The reaction O-H* + SiH2(NEt2)2 → O-SiH(NEt2)2* + H2 (first ligand exchange) on SiO2(101) (α-cristobalite, 4.9 single silanols/nm²) (cell area 1.63 nm²) was studied in HSE06-D3(BJ)//r2SCAN+rVV10 (remark: r2SCAN+rVV10 missed its lab check on barriers), where its reaction barrier with respect to the adsorbed initial state equals 1.47 eV, its ETS relative to the separated reactants equals 0.40 eV, its transition-state energy relative to the adsorbed products equals 2.21 eV and its overall barrier for reaction and desorption, taken as the largest uphill energy difference from any earlier to any later state equals 1.47 eV.
The etch step H2O2(g) → H2O (near the surface, with no covalent bond to it) + O (on its neighbour Si and the site's own Si), with the surface's Si-Si (the named bond) parted (the first reaction of H2O2 near the Si-Si back bond of (*Si)2Si(OH)2; once the site has reacted with 1 H2O) on Si(100) 2×1 with both atoms of every dimer bearing one H (1.18 nm² supercell) was studied in RPBE//r2SCAN+rVV10 (remark: r2SCAN+rVV10 missed its lab check on barriers; another bond may react more easily), where its energy barrier from the adsorbed state equals 0.80 eV, its TS energy relative to separated reactants equals 0.63 eV and its reverse barrier equals 5.36 eV.